Computed values

| Formula | Symmetry | Theory | Formation energy [eV per atom] | experiment |
|---|---|---|---|---|
| Nb2VSiC | Cmcm | r2SCAN meta-GGA | -0.66 | - |
| CdLuPd2Sb2 | P-4m2, #115 | DFT (PBEsol) | -0.68 | - |
| BiAsO3 | P21/m | r2SCAN meta-GGA | -1.30 | - |
| F13Na5Zr2 | C2/m, #12 | r2SCAN meta-GGA | -3.59 | - |
| MoNb4Sb2Te2 | C2/m, #12 | r2SCAN+rVV10 | -0.34 | - |
| F4Hg2Pd | Immm, #71 | optB86b-vdW | -1.22 | - |
| CsHgNi3S2 | R-3m, #166 | r2SCAN meta-GGA | -0.54 | - |
| Na2SO4 | C2 | r2SCAN meta-GGA | -1.90 | Na2SO4 (Fddd): formation enthalpy -1385 kJ/mol (298 K) |